DFT results

When a single Ti atom adsorbed on Mo(100) is calculated with PBEsol, the d_min(adatom–Mo) at the lowest-energy adsorption site is 2.57 Å, the vertical distance above the outermost atom of the clean surface, at the minimum-energy site is 1.43 Å, the Bader charge q in the most favorable site is 0.55 e and the absolute value of the Hirshfeld-projected spin moment on the adatom, most stable site is 0.00 μB. We ran RPBE on an isolated Ru adatom on Co(0001) with 25% Mo in the top layer (remark: functionals disagree on its spin; the added element's arrangement is assumed) and found that its d_min(adatom–Mo) at the lowest-energy adsorption site is 2.28 Å, its vertical distance above the outermost atom of the clean surface, at the minimum-energy site is 1.79 Å, its Bader charge q in the most favorable site is -0.22 e and its absolute value of the Hirshfeld-projected spin moment on the adatom, most stable site is 0.66 μB. When one ruthenium adatom on a 1×1 commensurate molybdenum overlayer two atomic layers thick on W(110) is calculated with r²SCAN+rVV10 (remark: the added element's arrangement is assumed), the closest Mo separation at the diffusion saddle point (lowest-barrier hop) is 2.32 Å, the height above the topmost atom of the clean surface at the saddle point of the lowest-barrier hop is 1.79 Å, the net atomic charge from Bader analysis at the saddle of the easiest hop is -0.57 e and the absolute Hirshfeld spin moment of the adatom at the saddle point of the easiest hop is 0.00 μB.